Calculations on Rb2AgSbTe4 [Fddd] with r²SCAN+rVV10 yield a volume of 37.1 Å³/atom. Calculations on Hg2As3Br [C2/c] with HSE06 yield a calculated energy band gap of 1.47 eV. Calculations on K2 Li1 Sb2 Y1 [P-4m2, tetragonal] with HSE06 yield a calculated energy band gap of 1.94 eV. Calculations on Cs7GdO5 [F-43m] with PBE yield a formation energy from the elements of -1.37 eV atom⁻¹.